formula	symmetry	theory	result
RaAsF	Cmcm, No. 63	r2SCAN+rVV10	average atomic basin volume of radium from Bader analysis 28.6 Å^3; average atomic basin volume of arsenic from Bader analysis 31.8 Å^3; average atomic basin volume of fluorine from Bader analysis 15.3 Å^3
HfZr9Al2	P4/mmm, No. 123	r²SCAN	average atomic basin volume of hafnium from Bader analysis 25.1 Å^3; average atomic basin volume of zirconium from Bader analysis 20.7 Å^3; average atomic basin volume of aluminum from Bader analysis 25.0 Å^3
Li5HgCd4	P4/mmm, No. 123	r²SCAN	average atomic basin volume of lithium from Bader analysis 3.6 Å^3; average atomic basin volume of mercury from Bader analysis 32.5 Å^3; average atomic basin volume of cadmium from Bader analysis 31.9 Å^3
cubic Laves phase GdNi2	-	r²SCAN	average atomic basin volume of gadolinium from Bader analysis 16.2 Å^3; average atomic basin volume of nickel from Bader analysis 14.7 Å^3
ZnInP	R-3m, No. 166	r²SCAN	average atomic basin volume of zinc from Bader analysis 13.7 Å^3; average atomic basin volume of indium from Bader analysis 25.4 Å^3; average atomic basin volume of phosphorus from Bader analysis 23.7 Å^3
Bi2WO4(TeO3)2	C2/c	r2SCAN+rVV10	average atomic basin volume of bismuth from Bader analysis 17.5 Å^3; average atomic basin volume of tungsten from Bader analysis 9.1 Å^3; average atomic basin volume of tellurium from Bader analysis 17.0 Å^3; average atomic basin volume of oxygen from Bader analysis 13.5 Å^3
YAu	Cmcm, No. 63	r²SCAN	average atomic basin volume of yttrium from Bader analysis 16.1 Å^3; average atomic basin volume of gold from Bader analysis 31.5 Å^3
La2Ga3Si2	C2/m	r²SCAN	average atomic basin volume of lanthanum from Bader analysis 22.5 Å^3; average atomic basin volume of gallium from Bader analysis 21.4 Å^3; average atomic basin volume of silicon from Bader analysis 22.2 Å^3
La3Pt2Ge3	Cmcm, No. 63	r²SCAN	average atomic basin volume of lanthanum from Bader analysis 22.5 Å^3; average atomic basin volume of platinum from Bader analysis 26.4 Å^3; average atomic basin volume of germanium from Bader analysis 24.0 Å^3
BaTe3	Pmm2, No. 25	r2SCAN+rVV10	average atomic basin volume of barium from Bader analysis 29.3 Å^3; average atomic basin volume of tellurium from Bader analysis 39.9 Å^3
C32H26N2O12	P-1, No. 2	r2SCAN+rVV10	average atomic basin volume of carbon from Bader analysis 8.6 Å^3; average atomic basin volume of hydrogen from Bader analysis 5.4 Å^3; average atomic basin volume of oxygen from Bader analysis 16.3 Å^3; average atomic basin volume of nitrogen from Bader analysis 15.9 Å^3
YSc6Te8	Fm-3m	r2SCAN+rVV10	average atomic basin volume of yttrium from Bader analysis 16.2 Å^3; average atomic basin volume of scandium from Bader analysis 12.4 Å^3; average atomic basin volume of tellurium from Bader analysis 38.9 Å^3
Y3TaPd12	P4/mmm, No. 123	r²SCAN	average atomic basin volume of yttrium from Bader analysis 13.2 Å^3; average atomic basin volume of tantalum from Bader analysis 13.1 Å^3; average atomic basin volume of palladium from Bader analysis 17.8 Å^3
BaCaPd2	R-3m, No. 166	r²SCAN	average atomic basin volume of barium from Bader analysis 29.6 Å^3; average atomic basin volume of calcium from Bader analysis 14.9 Å^3; average atomic basin volume of palladium from Bader analysis 33.4 Å^3
AgGa2Al2	R-3m, No. 166	r²SCAN	average atomic basin volume of silver from Bader analysis 19.0 Å^3; average atomic basin volume of gallium from Bader analysis 18.1 Å^3; average atomic basin volume of aluminum from Bader analysis 14.7 Å^3
Cr2CoIr9	P4/mmm, No. 123	r²SCAN	average atomic basin volume of chromium from Bader analysis 8.7 Å^3; average atomic basin volume of cobalt from Bader analysis 9.4 Å^3; average atomic basin volume of iridium from Bader analysis 15.3 Å^3
CaLaZn4	F-43m, No. 216	r²SCAN	average atomic basin volume of calcium from Bader analysis 14.3 Å^3; average atomic basin volume of lanthanum from Bader analysis 24.3 Å^3; average atomic basin volume of zinc from Bader analysis 20.9 Å^3
RbLiThO3	Cmcm	r²SCAN	average atomic basin volume of rubidium from Bader analysis 26.8 Å^3; average atomic basin volume of lithium from Bader analysis 3.0 Å^3; average atomic basin volume of thorium from Bader analysis 19.1 Å^3; average atomic basin volume of oxygen from Bader analysis 18.5 Å^3
Cs2PdI3Br	Amm2	r2SCAN+rVV10	average atomic basin volume of cesium from Bader analysis 39.1 Å^3; average atomic basin volume of palladium from Bader analysis 26.6 Å^3; average atomic basin volume of iodine from Bader analysis 50.4 Å^3; average atomic basin volume of bromine from Bader analysis 39.2 Å^3
Sm2Co3Ga9	Cmcm, No. 63	r²SCAN	average atomic basin volume of samarium from Bader analysis 17.6 Å^3; average atomic basin volume of cobalt from Bader analysis 14.3 Å^3; average atomic basin volume of gallium from Bader analysis 15.8 Å^3
Y4NiSeS2	P2/m, No. 10	r²SCAN	average atomic basin volume of yttrium from Bader analysis 15.8 Å^3; average atomic basin volume of nickel from Bader analysis 28.6 Å^3; average atomic basin volume of selenium from Bader analysis 30.2 Å^3; average atomic basin volume of sulfur from Bader analysis 27.9 Å^3
PtAu3Sn6	P21/c, No. 14	r²SCAN	average atomic basin volume of platinum from Bader analysis 24.4 Å^3; average atomic basin volume of gold from Bader analysis 25.1 Å^3; average atomic basin volume of tin from Bader analysis 23.0 Å^3
C19H14NOPS	P-1, No. 2	r2SCAN+rVV10	average atomic basin volume of carbon from Bader analysis 11.6 Å^3; average atomic basin volume of hydrogen from Bader analysis 6.6 Å^3; average atomic basin volume of phosphorus from Bader analysis 4.9 Å^3; average atomic basin volume of oxygen from Bader analysis 18.9 Å^3; average atomic basin volume of nitrogen from Bader analysis 17.4 Å^3; average atomic basin volume of sulfur from Bader analysis 26.8 Å^3
La2RhGe3	P6/mmm, No. 191	r²SCAN	average atomic basin volume of lanthanum from Bader analysis 22.5 Å^3; average atomic basin volume of rhodium from Bader analysis 24.0 Å^3; average atomic basin volume of germanium from Bader analysis 22.8 Å^3